Computed values

1. α-cristobalite SiO<sub>2</sub>(101) with 4.9 single Si-OH groups per nm², reaction O-Hf(NEtMe)3* + H2O → O-Hf(NEtMe)2(OH)* + HNEtMe (co-reactant's ligand exchange; following O-H* + Hf(NEtMe)4 → O-Hf(NEtMe)3* + HNEtMe; the grafted Hf is bonded to one O and one OH of the surface), periodic surface cell, 1.63 nm²: RPBE//r2SCAN+rVV10 (remark: not checked against measurements) adsorption energy before reaction, E(adsorbed) − E(separated) -0.37 eV, overall reaction energy, from separated reactants to separated products -1.20 eV
2. Si(100)-(2×1), with one Cl on each dimer atom, etch step (*Si)2(*SiCl)SiCl + H(g) → (*Si)2SiHCl + *SiCl• (H• breaking the Si-Si dimer bond), 1.18 nm² cell: RPBE//r2SCAN+rVV10 (remark: not checked against measurements) E<sub>ads</sub> of the reactant prior to reaction (more negative = stronger binding) 0.09 eV, reaction energy from the separated reactants to the product -0.97 eV
3. H-passivated Si(001)-2×1, reaction SnCl2(g) + H* → SnHCl2* (insertion in a surface bond) at a surface Ge atom next to Si, slab area 2.36 nm² per cell: r2SCAN+rVV10 (remark: not checked against measurements) E(pre-reaction complex) − E(surface) − E(gas-phase reactant) -0.68 eV, reaction energy relative to the separated reactants -0.70 eV